DFT results

Task: estimate the r2SCAN+rVV10//rev-vdW-DF2 result for SiI2 on the Ni/Si-terminated NiSi(010) surface (b < a < c setting) (remark: the same calculation in rev-vdW-DF2 missed its lab check).
Answer: adsorption energy E_ads (negative = bound) -3.60 eV and formation energy E_f with respect to gaseous HI, SiH4 and H2 -3.42 eV

Q: What does HSE06 on r2SCAN geometries give for a Ga atom (neighbours O at 1.83, 1.84 and 1.86 Å; H at 1.65 Å; nearest metal In at 3.06 Å; 1.65 Å from the defect) at an O vacancy holding two H (charge +1; as two H on metals; the missing O was bonded to 2 In, 1 Ga and 1 Zn; nearest metals Ga at 1.7 Å, Zn at 2.0 Å, In at 2.6 Å, In at 2.9 Å and Ga at 3.1 Å) in InGaZnO4 in a low-density amorphous state at 5.53 g/cm³ (remark: a learned potential made the glass; the structure isn't a minimum in HSE06; this method's Ga and In couplings were 30 to 70% too small in two measured radicals; the isotropic part lacks core polarization; this form is never the stable one in HSE06)?
A: The A_iso(⁶⁹Ga) is 44.6 MHz, the principal hyperfine parameter Aii(⁶⁹Ga), smallest by absolute value is 41.1 MHz, the principal value of A(⁶⁹Ga) with the second-largest magnitude is 42.2 MHz and the ⁶⁹Ga hyperfine tensor eigenvalue of greatest magnitude is 50.6 MHz.

Task: estimate the r2SCAN+rVV10 result for Ca/Zr co-substituted wurtzite AlN with cation-site fractions of 16.7% Ca and 16.7% Zr (zero stress, one Al32Ca8Zr8N48 special quasirandom structure (SQS), single-domain).
Answer: clamped-ion contribution to the piezoelectric constant e33 -0.53 C/m2, ion-relaxation contribution to e33 2.33 C/m2 and unrelaxed-ion elastic constant C33 365 GPa

Task: estimate the r2SCAN+rVV10 result for Ga on the Al site at the 180° domain boundary on the (10-10) plane in wurtzite AlN (inversion boundary IDB* with zigzag structure, defect with q = 0, periodic wall area 93 Å² per defect) (remark: not checked against measurements).
Answer: defect binding energy at the domain wall, where positive values favour binding 0.001 eV and abs(ΔE) between the two domains 0.000 eV

Q: What does a collision-limit estimate on ωB97M-V//PBE0-D3(BJ) give for the gas-phase reaction Sb(iPr)3 → Sb(iPr)2 + iPr (remark: not checked against measurements)?
A: The log10(k∞,max/s⁻¹) at 200 °C is -3.6, the log10(k∞,max/s⁻¹) at 300 °C is 0.5 and the log10(k∞,max/s⁻¹) at 400 °C is 3.5.

Task: estimate the r2SCAN meta-GGA result for Be on Ru's site at the I1 stacking fault on (0001) in Ru (P63/mmc).
Answer: Q_Bader(Be), site nearest the fault plane 1.36 e, nearest-neighbour distance of Be at the site closest to the fault plane 2.642 angstrom, Bader charge on Be in the bulk-like region far from the fault 1.42 e, shortest interatomic distance to Be at a site far from the fault 2.616 angstrom and relaxation volume Ω_rel in the bulk-like region distant from the fault -2.9 Å³

Task: estimate the r2SCAN meta-GGA result for an O atom (neighbours Ga at 1.79 Å (which has 4 O), Ga at 1.88 Å (3 O), Zn at 2.03 Å (6 O); 2.68 Å from the defect) at an O vacancy (charge 0; the missing O was bonded to 1 In and 2 Ga; nearest metals Ga at 1.2 Å, In at 1.9 Å, Ga at 2.1 Å, Ga at 3.3 Å and Zn at 3.4 Å) in a-In–Ga–Zn–O with cation ratio In:Ga:Zn = 2:1:2 (remark: such values missed their lab check; a learned potential made the glass; it may ionize in a larger cell).
Answer: ¹⁷O quadrupolar coupling constant C_Q 4.65 MHz and ηQ 0.72

Task: estimate the ωB97X-D3(BJ) result for gaseous Ta(OEt)⁻ (quartet, anion of: ethoxotantalum).
Answer: Hirshfeld charge q(Ta) -0.62 e, Hirshfeld charge on the ethoxy ligand -0.37 e, Hirshfeld ρs(Ta) 2.93 and ethoxy group spin population (Hirshfeld) 0.07

Task: estimate the ωB97M-V without VV10//ωB97X-D3(BJ) result for gaseous Zr(SH) (name: (sulfanyl)zirconium) (remark: a ground state's spin is unsure).
Answer: magnitude of the dipole moment 3.56 D

Q: What does r2SCAN-D4//ωB97X-D3(BJ) give for the dissociation of an isolated ReOCl2 molecule into ReCl2 and O⁻ upon capture of a free electron (remark: not checked against measurements)?
A: The 0 K thermochemical limit for the reaction is 5.29 eV.

Q: What does PBE0-D3(BJ)//ωB97X-D3(BJ) give for the gas-phase dissociation HfCl(NMe2)3 → HfCl(NMe2)2 + NMe2 (remark: not checked against measurements)?
A: The bond strength (BDE, 0 K) is 4.04 eV.

Q: What does rev-vdW-DF2 give for a 6-atom Ir cluster on monolayer h-BN (lowest form found, unreacted with the surface) (remark: the same calculation in r2SCAN+rVV10 missed its lab check)?
A: The energy per atom to break the cluster up completely into isolated adatoms on the surface is 3.59 eV, the detachment energy of one atom to an isolated adatom is 5.25 eV, the energy per atom above the bulk-metal reference is 3.11 eV, the cluster binding energy per atom with respect to atoms in vacuum (> 0 if bound) is 4.60 eV, the binding energy relative to separate adsorbed clusters of 4 and 2 atoms (positive if bound) is 5.09 eV and the binding energy relative to separate adsorbed clusters of 3 and 3 atoms (positive if bound) is 5.86 eV.

Q: What does DFT-LDA give for rutile TiO2 with 2 Al for Ti and 1 O vacancy in 16 formula units (lowest arrangement found, (110) film at 0% biaxial strain, space group Fmm2, the ideal rutile cell's axes a ≤ b, single domain at 0 K and fixed strain) (remark: the same calculation in r2SCAN+rVV10 missed its lab check; functionals disagree on whether it's polar; for one orientation of the dopants; the cell is polar, so this may be a frozen ferroelectric's response; r2SCAN+rVV10 missed a lab check of how strain shifts anatase's soft mode; undoped rutile TiO2 comes out much too soft)?
A: The polarisation response to a 1 MV/cm field normal to the film, in the more polarisable sense is 8.02 μC cm⁻² and the stored energy density U (E = 1 MV/cm, out of plane, softer polarity) is 3.75 J/cm³.

Q: What does RPBE on rescaled r2SCAN geometries give for interstitial B (B_i) diffusion in AlOs (Pm-3m) (remark: not checked against measurements)?
A: The Em (3D diffusion, without ZPE) is 1.68 eV and the activation energy for three-dimensional migration including r2SCAN zero-point energy is 1.64 eV.

Q: What does detailed balance with unit sticking on rev-vdW-DF2 give for Co(EtCp)2 adsorbed on Al/Co-terminated CoAl(110) (remark: this method missed its lab check on binding energies)?
A: The log10 k_des (s⁻¹) at 200 °C is 1.4, the log10 k_des (s⁻¹) at 300 °C is 4.5 and the log10 k_des (s⁻¹) at 400 °C is 6.7.

Q: What does optB88-vdW//rev-vdW-DF2 give for dissociation of adsorbed CH2CCHCCH into CHCCHCCH* and H* on Al-terminated RuAl(100) (remark: not checked against measurements)?
A: The ΔEr (each adsorbed species calculated separately) is 0.04 eV.